When SbS2 (space group No. 12) is calculated with r2SCAN+rVV10, the volume is 24 Å³ per atom.
We ran DFT-PBEsol on Al3Ga3P5As (space group No. 1) and found that its Vickers hardness (empirical model) is 7.186 GPa, its longitudinal wave velocity of the polycrystalline aggregate is 6.494 km s⁻¹, its transverse acoustic velocity vT in polycrystalline form is 3.699 km s⁻¹ and its Debye temperature from elastic wave velocities is 445.9 K.
We ran DFT-HSE06 on substitutional vanadium on the Ru site in L21 NbRu2Al (1 in 16) and found that its mean density of states in a window of roughly ±0.4 eV centred on EF is 0.025 states/eV per atom, its spin polarization near the Fermi level is -3.99 %, its total spin magnetic moment of the cell is 2.998 Bohr magnetons and its max. atomic spin moment ms is 2.323 Bohr magnetons.
We ran DFT-PBEsol on the neutral S vacancy (VS) in BaFeS2O8 (space group No. 147) (36-atom cell) and found that its total spin magnetic moment of the cell is 12 Bohr magnetons and its max. atomic spin moment ms is 2.806 Bohr magnetons.
When Zn substituting for Mg in MgIn8 (space group I4/mmm) (1 in 4) is calculated with SOGGA (remark: doubtful: it includes the strain energy of another functional's geometry), the ΔE_sub is 0.6 eV.
When substitutional As on the Ni site (AsNi) (site 1 of 2) in CaNi4O8 (space group No. 166) (1 in 8) is calculated with Hartree-Fock, the total spin magnetic moment of the cell is 5 Bohr magnetons and the max. atomic spin moment ms is 1.858 Bohr magnetons.
When the (001) surface plane of IrInO4 (space group No. 14) (7.8 Å film) is calculated with DFT-r2SCAN, the specific surface energy is 1.5 J m-2.
We ran DFT-PBEsol on the neutral In vacancy (VIn) (site 2 of 2) in Mg12AuIn3 (space group No. 123) (32-atom cell) and found that its mean density of states in a window of roughly ±0.4 eV centred on EF is 0.421 states/eV per atom.
When a neutral Si vacancy (site 4 of 4) in Sn2Si4C3Ge3 (space group P1) (24-atom cell) is calculated with vdW-DF2, the mean density of states in a window of roughly ±0.4 eV centred on EF is 0.179 states/eV per atom.
We ran mBEEF on the (10-10) surface plane of Al3PAs2 (space group No. 186) (10.3 Å film) (remark: doubtful: it includes the strain energy of another functional's geometry) and found that its specific surface energy is 0.8 J m-2.
We ran DFT-HSE06 on Sr substituting for Ba in Ba2MgUO6 (space group Fm-3m) (1 in 8) (remark: doubtful: it includes the strain energy of another functional's geometry) and found that its ΔE_sub is 0.3 eV.
We ran SevenNet-l3i5 (machine-learned potential) on CaMgZn2Al (space group No. 119) and found that its volume is 21 Å³ per atom.
We ran r2SCAN+SOC on substitutional Pt on the Au site (PtAu) (site 1 of 3) in Sr2MgAu4In3 (space group No. 21) (1 in 12) and found that its mean density of states in a window of roughly ±0.4 eV centred on EF is 0.464 states/eV per atom.
When the neutral Ca vacancy (VCa) in Ca2Pt3AgGe4 (space group No. 115) (30-atom cell, from the pure elements) is calculated with DFT (LDA) (remark: doubtful: it includes the strain energy of another functional's geometry), the formation energy is 3.7 eV.
When the (010) surface plane of MgNiIn (space group No. 62) (4.3 Å film) is calculated with DFT-PBEsol (remark: doubtful), the WF is 3.8 eV.
We ran DFT-HSE06 on Zn2SnSe3S (space group No. 8) and found that its volume is 25 Å³ per atom.